DFT results

crystal  symmetry  method  remark  total magnetic moment per atom [μ_B/atom]
tetragonal manganese ruthenium copper arsenide (MnRuCu3As)  No. 129  r²SCAN  the magnetic order is undecided  0.70
tetragonal YMo4Fe8 intermetallic  No. 139  r²SCAN  -  1.38
Y2Si2B  Amm2  r²SCAN  the magnetic order is undecided  0.05
Sn2MoO4  Pbcn  r2SCAN+rVV10  -  0.00
rhombohedral chromium tin sulfide (CrSnS2)  No. 166  r²SCAN  -  0.00
hexagonal lanthanum indium nitride (La2In3N5)  No. 194  r²SCAN  -  0.00
Fe3Rh3Pt2  R-3m  r²SCAN  -  1.49
orthorhombic RbLuSb2O7  No. 74  r²SCAN  -  0.00
monoclinic bismuth manganese rhodium selenide (BiMnRhSe4)  No. 13  r2SCAN+rVV10  -  0.00
rhombohedral SrCaAlNbO6  No. 146  r²SCAN  -  0.00
orthorhombic manganese nitride (Mn4N3)  No. 65  r²SCAN  -  0.04
hexagonal La3RuPb intermetallic  No. 194  r²SCAN  -  0.00
tetragonal Mn4Ni intermetallic  No. 87  r²SCAN  -  0.00
monoclinic C3N  No. 12  r2SCAN+rVV10  -  0.00
monoclinic B3P3N8  No. 9  HSE06  -  0.00
orthorhombic bismuth gallium oxide (BiGaO3)  No. 57  r2SCAN+U+rVV10  -  0.00
tetragonal LiMn4Ir2Pt4Cu  No. 123  r²SCAN  -  0.00
AgV2O5  P21/c  r2SCAN+U  -  0.00
tetragonal nickel copper phosphide (NiCu4P2)  No. 123  r2SCAN+rVV10  -  0.00
tetragonal Mn2Co2Al3 intermetallic  No. 139  r²SCAN  -  0.00
monoclinic WGa9 intermetallic  No. 8  r²SCAN  -  0.00
orthorhombic potassium manganese hydride (K2MnH4)  No. 62  r²SCAN  -  0.00
orthorhombic Y2MgSiO6  No. 36  r2SCAN+U  -  0.00
orthorhombic holmium rhodium germanide (Ho2Rh3Ge5)  No. 72  r²SCAN  4f moments left out  0.00
monoclinic iron palladium arsenide (FePdAs)  No. 11  r²SCAN  -  0.00
Ti2NiGe2  I-42d  r²SCAN  -  0.00
KTiCd5  P4/nmm  r²SCAN  the magnetic order is undecided  0.00
CsRe2N5  P321  HSEsol  -  0.00
HfIr3B2  P6/mmm  r²SCAN  -  0.00
orthorhombic FeCo2Pd2Pt intermetallic  No. 38  r²SCAN  -  1.40
Mg4MnBi2Te2  P3m1  r2SCAN+rVV10  -  0.00
tetragonal HfFe2Pt5 intermetallic  No. 139  r²SCAN  -  0.96